[MS0] Hf6NbCr2In3 [Cmmm]: density of states N(E) averaged over approximately EF ± 0.4 eV = 0.684 states/eV per atom, mixing energy relative to Hf₂CrIn and Hf₂NbIn in the P4/mmm structure = 21.10 meV/atom
[r2SCAN+SOC] CaLaRu4P4 [Cmmm]: density of states N(E) averaged over approximately EF ± 0.4 eV = 0.374 states/eV per atom, mixing energy relative to CaRu₂P₂ and LaRu₂P₂ in the I4/mmm structure = 6.411 meV/atom
[r2SCAN] monoclinic Ca₄SnAs₇ [Cm, #8]: density of states N(E) averaged over approximately EF ± 0.4 eV = 0.211 states/eV per atom, ω_max(Γ) of the simulation cell = 242.1 cm⁻¹
[HSE12s] orthorhombic Y₃AgAu₂Cu₃In₃ [Imm2, #44]: density of states N(E) averaged over approximately EF ± 0.4 eV = 0.295 states/eV per atom, mixing energy relative to YAgCuIn and YAuCuIn in the F4̄3m structure = -0.071 meV/atom
[r2SCAN+SOC] monoclinic CuTi₂Sb₂P [Cm, #8]: density of states N(E) averaged over approximately EF ± 0.4 eV = 0.600 states/eV per atom, mixing energy relative to CuTi₂Sb₃ and CuTi₂P₃ in the P4̄m2 structure = 88.07 meV/atom
[PBEsol] trigonal Co₂Ni [P3̄m1, #164]: density of states N(E) averaged over approximately EF ± 0.4 eV = 1.105 states/eV per atom, spin polarisation near the Fermi level = -60.20 %, ω_max(Γ) of the simulation cell = 286.6 cm⁻¹, largest local magnetic moment (spin contribution) = 1.660 Bohr magnetons
[r2SCAN] Rb2AuBr3Cl [Amm2]: density of states N(E) averaged over approximately EF ± 0.4 eV = 0.334 states/eV per atom
[HSE06] tetragonal Nb₂Ru₃ [I4/mmm, #139]: density of states N(E) averaged over approximately EF ± 0.4 eV = 0.419 states/eV per atom, ω_max(Γ) of the simulation cell = 296.1 cm⁻¹
[AM05] tetragonal WCo₂Ga [P4/mmm, #123]: density of states N(E) averaged over approximately EF ± 0.4 eV = 0.630 states/eV per atom
[WC] monoclinic Sc₆Si₂Te₃Se [C2, #5]: density of states N(E) averaged over approximately EF ± 0.4 eV = 0.425 states/eV per atom
[rVV10] trigonal SbO [P3̄m1, #164]: density of states N(E) averaged over approximately EF ± 0.4 eV = 0.191 states/eV per atom
[HSE06] tetragonal BaSr₃Ni₄Si₄ [I4mm, #107], biaxially strained by +1.5% in the (100) plane: density of states N(E) averaged over approximately EF ± 0.4 eV = 0.525 states/eV per atom, strain-induced change in total energy = 2.314 meV/atom, average of the two in-plane principal stresses (tension taken as positive) = 0.927 GPa
[optPBE-vdW] orthorhombic TaNbRh₂In [Cmcm, #63]: density of states N(E) averaged over approximately EF ± 0.4 eV = 0.779 states/eV per atom, mixing energy relative to Ta₂Rh₂In and Nb₂Rh₂In in the I4/mmm structure = 1.386 meV/atom
[HSE06] orthorhombic YGe₂ [Fddd, #70]: density of states N(E) averaged over approximately EF ± 0.4 eV = 0.306 states/eV per atom, ω_max(Γ) of the simulation cell = 236.2 cm⁻¹
[PBEsol] rhombohedral Ti₃VO₆ [R3, #146]: density of states N(E) averaged over approximately EF ± 0.4 eV = 0.511 states/eV per atom, spin polarisation near the Fermi level = -6.50 %, G_Hill = 87.60 GPa, Young's modulus (Voigt–Reuss–Hill average) = 233.1 GPa, ω_max(Γ) of the simulation cell = 572.8 cm⁻¹, largest local magnetic moment (spin contribution) = 1.379 Bohr magnetons
[optB86b-vdW] tetragonal ScZrRu₂ [I4/mmm, #139]: density of states N(E) averaged over approximately EF ± 0.4 eV = 0.518 states/eV per atom